Simulation summary

Formula  Case  Theory  H-O distance (bond that the reaction forms) [Å]  H-O Mayer bond order (bond that the reaction forms)
product complex of the gas-phase protolysis Ir(hfac)(CO)2 + HCl → IrCl(CO)2 + Hhfac  singlet; Hhfac: hexafluoroacetylacetone (enol), hfac: hexafluoroacetylacetonate  ωB97X-D3(BJ)  1.00  0.86
product complex of the gas-phase protonolysis Ti(CH3CH(CH3)O)4 + HI → Ti(CH3CH(CH3)O)3I + CH3CH(CH3)OH  multiplicity = 1  ωB97X-D3(BJ)  0.97  0.91
post-reaction complex of the gas-phase protolysis HfH2(CH3O)2 + H2 → HfH3(CH3O) + CH3OH  multiplicity = 1  ωB97X-D3(BJ)  0.96  0.95